Simulation summary

r2SCAN meta-GGA gives orthorhombic ordered Hg0.25Zn0.75S0.5Se0.5 in Pmm2 a softest optical mode frequency at q = 0 (negative if unstable) of 25.54 1/cm. MS2 predicts that rhombohedral AlF3 (remark: doubtful: it includes the strain energy of another functional's geometry) has a ΔEf of -3.4 eV atom⁻¹. When it is measured, the formation enthalpy is -1505 kJ/mol, or -3.9 eV/atom (298 K). r2SCAN meta-GGA gives rhombohedral ordered CdS0.8Te0.2 in R3m (remark: doubtful: the gap is so narrow that the bands may be inverted) a harmonic average of the effective mass of holes over crystal directions of 0.276 mₑ. rVV10 predicts that Hf3SSe2Te3 in P3m1 (-3% biaxial strain in the (0001) plane) has a V/N of 27 A^3/atom.